First-principles data

Crystal & Space group & Case & Theory & Remark & Result \\
\hline
cassiterite (SnO$_{2}$) & - & niobium–gallium defect pair ($\mathrm{Nb_{Sn}}$–$\mathrm{Ga_{Sn}}$), charge +1, spin 1/2, about Cs symmetry, nucleus: Nb with 6 O at 1.86 to 2.09 Å, part of the defect, 4.81 Å from the atom with the most spin & r2SCAN on HSE06 geometries & transition-metal guests' couplings missed their lab check; in a test radical the isotropic part was over 25% off the all-electron value & ⁹³Nb Fermi contact hyperfine coupling a$_{iso}$ -0.75 MHz; axial part (A∥ − A$_{iso}$)/2 of the niobium-93 hyperfine tensor 0.13 MHz \\
gaseous IrH(Me-amd)I(CO) & - & Me-amd: N,N'-dimethylacetamidinate & ωB97X-D3(BJ) & - & dipole moment μ 7.06 D \\
one Ar atom on free-standing monolayer 1H-MoS$_{2}$ with a double S vacancy spanning both faces at minimum separation & - & physically adsorbed & HSE06-D3(BJ) on r2SCAN+rVV10 geometries & - & calculated Γ–Γ electronic gap with 79 membrane atoms per supercell 1.69 eV \\
theta-Al$_{2}$O$_{3}$ & - & silicon–nitrogen defect pair ($\mathrm{Si_{Al}}$–$\mathrm{N_{O}}$), charge +1, spin 1/2, on the Al site with 4 O at a mean 1.77 Å and the O site with 3 Al at a mean 1.79 Å, about C1 symmetry, nucleus: O with 3 Al at 1.76 to 1.86 Å, 2.89 Å from the atom with the most spin & HSE06 & - & atomic p spin population ρ$_{p}$ (PAW sphere) 0.018 electrons \\
Ta$_{3}$N$_{5}$ in non-crystalline form & - & reaction Ta-N + HBr → Ta-Br + H-N of one molecule with one Ta-N bond, single 2 Å bond picked for low TS energy, attacked Ta 5-fold coordinated by N, leaving N 3-fold coordinated by Ta with its other bonds at 113° and 137° to this one & r2SCAN+rVV10 & a learned potential made the glass & calculated band gap at Γ of the host cell before the molecule is added 1.72 eV \\
reaction Co(iPr-amd)2* → Co(iPr-amd)* + iPr-amd* on Co/Si-terminated CoSi(100) precovered with 5.1 Cl per nm² & - & 1.56 nm² cell, iPr-amd: N,N'-diisopropylacetamidinate & optB88-vdW//rev-vdW-DF2 & the same calculation in rev-vdW-DF2 missed its lab check on clean surfaces' barriers; includes a transfer of charge that depends on the cell, and is probably overstated; the surface itself rearranges; the layer rearranges into a higher form than its reference, and a lower one may exist; a lower path may have been missed; no saddle was found on the path & E$_{a}$ along the proposed path (from the adsorbed reactant) 1.30 eV \\
amorphous phase of In-Ga-Zn-O with 2:1:1 cation stoichiometry & - & O atom (bonded to 1 In and 2 Ga; 3.51 Å from the defect) at an O vacancy with one H 2.3 Å away (charge -1; as H on metal; the missing O was bonded to 1 In and 2 Ga; the metals nearest to the vacant site are Ga at 1.7 Å, In at 1.7 Å, Ga at 2.2 Å, Zn at 3.2 Å and In at 3.2 Å) & HSE06 on r2SCAN geometries & such values missed their lab check; a learned potential made the glass; it may ionize in a larger cell; metals trap two of the electrons, and in HSE06 such forms are almost never as stable as charge +1 & C_Q(¹⁷O) 4.96 MHz \\
aminated monoclinic HfO2(001), with 3.8 bridging NH2 and 3.8 bridging OH per nm² & - & C atom (in C6O6W; bonded to O and W; C-O 1.15 Å, C-W 2.02 Å) of reacted W(CO)6 (turned into C6H2NO6W (with NH2 from the slab, on Hf)), coverage 0.95 per nm² & r2SCAN on r2SCAN+rVV10 geometries & the surface is metastable, as it has a lower form; other products may be lower & ground-state partial charge on C from Bader analysis 0.82 e; Bader charge of C with the core hole (hole charge included) 0.26 e; increase in the adsorbate's Bader electron population with the core hole (an overestimate of the charge transfer) 0.16 \\
6-atom Re cluster on the Al(111) surface & - & minimum-energy piled-up or vertical arrangement & r2SCAN+rVV10 & - & shortest Re-Re internuclear distance in the cluster 2.34 angstrom; minimum distance to surface Al atoms 2.47 angstrom; m$_{s}$ of the cluster (Hirshfeld, net) 1.2 μB; adhesion energy of the cluster to the support, without cluster relaxation energy (positive = attractive) 12.99 eV \\
gaseous Te(NEtMe)2 & - & name: bis(ethylmethylamido)tellurium & binary-encounter-Bethe (BEB) theory on Hartree-Fock orbitals with an ωB97M-V threshold & not checked against measurements & total electron-impact ionization cross section at 50 eV 24.1 Å²; total electron-impact ionization cross section at 70 eV 25.3 Å²; total electron-impact ionization cross section at 100 eV 24.5 Å²; total electron-impact ionization cross section at 200 eV 19.2 Å²; total electron-impact ionization cross section at 500 eV 11.1 Å²; total electron-impact ionization cross section at 1000 eV 6.72 Å² \\
Al$_{3}$Ti & I4/mmm & iodine trapped by the aluminum vacancy, energetically preferred site on the aluminum sublattice, iodine adjacent to 4 Ti and 8 Al & r2SCAN & - & smallest ħω of the three localized I modes in a rigid host lattice 18 meV; ħω_2 of I in the frozen host (ω$_{1}$ ≤ ω$_{2}$ ≤ ω$_{3}$) 18 meV; vibrational quantum hν of I in a rigid host (stiffest of three modes) 18 meV \\
2H-WSe$_{2}$ & - & vacancy–nitrogen defect pair ($\mathrm{Va_{Se}}$–$\mathrm{N_{Se}}$), 2H polytype, experimental lattice, charge -1, C1 symmetry & RPBE & the ground state's spin is unsure & average N–W bond length over 3 bonds to the defect N 2.027 angstrom \\
amorphous oxide of Ga and Zn in the atomic ratio 5:1 & - & O atom (bonded to 3 Ga; 3.60 Å from the defect) at an O vacancy (charge 0; the missing O was bonded to 3 Ga; nearest metals Ga at 1.3 Å, Ga at 1.4 Å, Ga at 3.0 Å, Ga at 3.2 Å and Ga at 3.5 Å) & HSE06 on r2SCAN geometries & such values missed their lab check; a learned potential made the glass; includes a lasting rearrangement of the glass & C_Q(¹⁷O) 5.29 MHz \\
tetragonal P42/nmc HfO$_{2}$ with Y and Mo substituting 12.5% and 6.25% of the cations, respectively & - & zero external stress, random alloy modelled by one Hf$_{26}$Y$_{4}$Mo$_{2}$O$_{64}$ SQS & HSE06 on r2SCAN+rVV10 geometries & not checked against measurements; the tetragonal cell is distorted, and is tetragonal only on average & calculated energy band gap (counting any defect levels) 3.61 eV \\
h-BN & - & oxygen–carbon defect pair ($\mathrm{O_{N}}$–$\mathrm{C_{N}}$), at the measured lattice, charge +1, spin 1/2, about Cs symmetry, nucleus: B with 1 N at 1.40 Å, 1 C at 1.49 Å and 1 O at 1.49 Å, 1.49 Å from the atom with the most spin & HSE06 & in a test radical the isotropic part was over 25% off the all-electron value & a$_{iso}$(¹¹B) -21.3 MHz; dipolar hyperfine coupling T of ¹¹B (A∥ = a$_{iso}$ + 2T) -3.02 MHz \\
(2×1)-reconstructed Si$_{0.5}$Ge$_{0.5}$(100) with each dimer atom capped by a single Cl & - & I atom (bonded to Ge of the surface) of reacted SiH2I2 (split into ClH2ISi (with Cl from the slab, with no bond to the surface) and I (on Ge)), adsorption density 0.82 nm⁻² & HSE06 ΔSCF on r2SCAN+rVV10 geometries & not checked against measurements; one random arrangement of the alloy; other products may be lower & I 3d5/2 core-electron binding energy shift (ΔCEBE) relative to I bound to Si in an isolated SiH$_{2}$I$_{2}$ molecule -1.65 eV \\